DFT results

formula & symmetry & case & method & remark & result \\
\hline
gaseous WH2F3 & - & name: trifluorodihydridotungsten & B2GP-PLYP-D3(BJ)//ωB97X-D3(BJ) & not checked against measurements & VIE 8.89 eV; adiabatic ionization energy 8.55 eV; vertical EA 0.80 eV \\
the gas-phase reaction BF3(PH3) → BF3 + PH3 & - & - & r2SCAN-D4//PBE0-D3(BJ) & this method missed its lab check; a ligand is only loosely held & ΔH_diss(298 K) of the bond 11.4 kJ mol⁻¹ \\
gas-phase reaction TeHEt → TeH + Et & - & - & PBE0-D3(BJ) & - & interatomic distance from tellurium to the carbon atom of the leaving ligand in the reactant 2.153 angstrom; Wiberg-Mayer bond order to the leaving group (total) 0.98; inverse compliance constant of the breaking bond 203 N/m; Bader charge of the leaving ligand in the reactant -0.16 e; vertical electronic dissociation energy (unrelaxed fragments) 273 kJ mol⁻¹ \\
ordered ZnSe0.25S0.75 & P-43m, #215 & Sb at the Se position, ordered alloy, under the most favorable growth conditions for the defect, Δμ_Sb = -0.15 eV and Δμ_Se = -1.7 eV relative to the elemental phases & r2SCAN with HSE06 band edges & an unsure finite-size correction; not checked against measurements & E_form at the VBM (q = +5) 0.75 eV; E_form at the VBM (q = +4) 0.96 eV; E_form at the VBM (q = +3) 1.08 eV \\
interstitial H atom in the vicinity of the a-SiO2/a-InGaZnO4 interface & - & d = 0.3 Å into a-SiO2 from interface 2, configuration 1 O at q = +1 and 1 In + 1 Zn at q = -1, EF − EV(a-InGaZnO4) = 0, H2-molecule chemical potential & HISS & one site in one model; its depth differs with its charge; not checked against measurements & formation energy, charge state +1 -3.59 eV \\
B–Nb pair (neutral atoms, isolated) & - & pair energy minus the sum of the isolated-atom energies, lowest state found & scalar-relativistic r2SCAN & not checked against measurements & E_int at R = 1.5 Å -0.299 eV; E_int at R = 1.6 Å -1.589 eV \\
TaO(OH)2-NHTaO(OH)2 + H2O2 reaction (aq, Ta–N cleavage, O–O retained, cluster model of oxidized Ta nitride surface) & - & extra explicit waters: 3, etchant: 1 M, path: new group binds to the metal first & ωB97M-V/C-PCM//B3LYP-D4 & this method missed its lab check; rough, as its top isn't a saddle; the metal has fewer neighbors than in many solids, so may react far more easily than its film; the metal may hold too few waters; ωB97M-V's barriers on metals are below measured ones; forms with a further bridge, which can be much lower, were left out & largest free energy barrier at 25 °C measured from the reactants or any preceding minimum 32.5 kJ mol⁻¹; lg(k/s⁻¹) per bond from Eyring theory at 25 °C and c(etchant) = 1 mol/L 7.1 \\
bixbyite indium oxide & Ia-3, #206 & F interstitial, charge 0, spin 1/2, about C1 symmetry, nucleus: In with 6 O at 2.16 to 2.26 Å and 1 F at 2.17 Å, 2.17 Å from the atom with the most spin & PBEsol on HSE06 geometries & the isotropic part lacks core polarization & Fermi contact hyperfine parameter a of ¹¹⁵In -74.8 MHz; ¹¹⁵In dipolar hyperfine coupling T (A∥ = A_iso + 2T) -0.81 MHz \\
copper & Fm-3m, #225 & freestanding 3.04-nm-thick (100)-oriented thin film, 17-atomic-layer-thick film & RPBE on rescaled r2SCAN geometries & - & density of states at the Fermi level 0.315 states/(eV atom) \\
MeCpH adsorbed on hydroxylated α-Al2O3(0001), with 15.3 bridging OH per nm² & - & molecular adsorption, coverage 0.73 nm⁻² & r2SCAN+rVV10 & - & shortest nonbonded C···H distance between adsorbate C and surface H 2.26 angstrom \\
gaseous CuS & - & name: copper monosulfide & binary-encounter-Bethe (BEB) theory on Hartree-Fock orbitals with an ωB97M-V threshold & not checked against measurements; Hartree-Fock's electronic state may differ from DFT's & k_ion (Maxwellian electrons, kBT = 2 eV) 4.5e-16 m³/s; k_ion (Maxwellian electrons, kBT = 3 eV) 2.8e-15 m³/s; k_ion (Maxwellian electrons, kBT = 5 eV) 1.4e-14 m³/s; k_ion (Maxwellian electrons, kBT = 10 eV) 6e-14 m³/s \\
single Sb adatom on a defect-free, free-standing h-BN monolayer & - & - & HSE06+rVV10 on r2SCAN+rVV10 geometries & the same calculation in r2SCAN+rVV10 missed its lab check & −ΔE_ads at the most stable site, relative to the free atom 0.17 eV; relative energy of the permeation transition state (reference: isolated atom) 9.93 eV \\